Calculated properties

formula, system, method, remark, core-level Si 2p3/2 binding-energy shift (relative to Si bonded to 4 Cl in gaseous SiCl4) [eV]
(10-10)-oriented AlN whose outermost Al atoms each carry one NH2 and whose outermost N atoms each carry one H, "Si atom (in Cl3Si; bonded to 3 Cl, and to 2 N of the surface) of the adsorbed product of the step N-H* + SiCl4 → N-SiCl3* + HCl, θ = 1.08 nm⁻²", PBEsol ΔSCF on r2SCAN+rVV10 geometries, not checked against measurements; the product may have lower forms, -3.83